Calculations on the reaction PH2(tBu) → PH(tBu)* + H* (opening one of the surface's Si-Si bonds; PH2(tBu) = (tert-butyl)phosphine) on 2×1-reconstructed Si(100) with both atoms of each dimer terminated by one H apiece (cell footprint 1.18 nm²) with r²SCAN+rVV10 (remark: this method missed its lab check on barriers) yield an activation barrier (from the adsorbed state) of 1.12 eV and a transition-state energy (relative to the separated reactants) of 0.79 eV. With HSE06-D3(BJ)//r²SCAN+rVV10, we obtain for the reaction OH* + HCOOH → O2CH* + H2O on methylated amorphous SiO₂ with 2.8 Si-CH₃/nm² and 1.4 OH/nm² (model of SiOCH) (cell footprint 1.45 nm²) (remark: r2SCAN+rVV10 missed its lab check on barriers; one patch of a glass that a learned potential made; the saddle covers only part of the step; the slab may have a lower form) an activation barrier (from the adsorbed state) of 1.03 eV and a transition-state energy (relative to the separated reactants) of 0.26 eV. Calculations on the etch step (*Ge)SiHF2 + HCl(g) → *GeH + SiHClF2(g) (HCl breaking the last Si-Ge back bond) on H-Ge(111) surface with each top Ge atom singly terminated (computational cell spanning 1.25 nm² in the surface plane) with RPBE//r²SCAN+rVV10 (remark: r2SCAN+rVV10 missed its lab check on barriers) yield an activation barrier (from the adsorbed state) of 1.51 eV, a transition-state energy (relative to the separated reactants) of 1.53 eV and a reverse barrier (from the adsorbed products) of 2.28 eV. Calculations on the reaction O-H* + ZnEt2 → O-ZnEt* + C2H6 (first ligand exchange) on monoclinic HfO₂(001) with a bridging hydroxyl coverage of 7.6 OH/nm² (cell cross-section 1.06 nm² parallel to the surface) with ωB97M-V//r²SCAN+rVV10 (remark: r2SCAN+rVV10 missed its lab check on barriers) yield an activation barrier (from the adsorbed state) of 0.74 eV, a transition-state energy (relative to the separated reactants) of -0.48 eV, a reverse barrier (from the adsorbed products) of 2.00 eV and an overall barrier (largest rise from any state to a later one, desorption included) of 0.74 eV. Calculations on the etch step NF3(g) → F (on 1 Al) + NF2 (on 1 O) (NF3 breaking its N-F bond) on clean α-Al₂O₃(0001) (simulation cell with a 1.37 nm² cross-section parallel to the surface) with r²SCAN+rVV10 (remark: not checked against measurements; a lower path may exist) yield an activation barrier (from the adsorbed state) of 0.35 eV, a transition-state energy (relative to the separated reactants) of -0.25 eV, a reverse barrier of 1.75 eV and an overall barrier (largest rise from any state to a later one) of 0.35 eV. Calculations on the reaction N-H* + Ru(acac)3 → N-Ru(acac)2* + Hacac (Ru(acac)3 = tris(acetylacetonato)ruthenium) on amorphous Si₃N₄ with surface densities of 4.3 NH₂ and 4.3 NH per nm² (cell footprint 2.33 nm²) with optB88-vdW//r²SCAN+rVV10 (remark: r2SCAN+rVV10 missed its lab check on barriers; its edge-sharing tetrahedra may be unusually reactive; one patch of a glass that a learned potential made; the slab has a lower form) yield an activation barrier (from the adsorbed state) of 1.50 eV and a transition-state energy (relative to the separated reactants) of 0.15 eV. With rev-vdW-DF2//r²SCAN+rVV10, we obtain for the reaction HfCpCl3 → HfCl3* + C5H5* (HfCpCl3 = trichloro(cyclopentadienyl)hafnium) on bare Cu(111) (0.88 nm² cell) (remark: r2SCAN+rVV10 missed its lab check on barriers) an activation barrier (from the adsorbed state) of 0.97 eV and a transition-state energy (relative to the separated reactants) of 0.31 eV. Calculations on the reaction B2H6(g) → BH3* + BH3(g) (dissociative adsorption; one BH3 stays on the Si atom) at the two atoms of one dimer (bare Si and bare Ge) on otherwise hydrogen-covered silicon (001)-(2×1) surface (cell cross-section 2.36 nm² parallel to the surface) with RPBE//r²SCAN+rVV10 (remark: r2SCAN+rVV10 missed its lab check on barriers; a lower path may exist; no saddle was found) yield an activation barrier (from the adsorbed state) of 0.94 eV and an overall barrier (largest rise from any state to a later one, desorption included) of 1.09 eV.